Simulation summary

We ran r²SCAN+rVV10 on tetragonal Ag₂Cs₃Br₂Cl₃ (I4/mmm) and found that its electron density of states mass is 0.36 m_e, its effective density of conduction states at 300 K is 5.5e+18 per cm³, its distance to the next conduction band is 0.46 eV, its hole mass is 1.0 m_e, its hole density of states mass is 3.3 m_e and its effective density of valence states at 300 K is 1.5e+20 per cm³.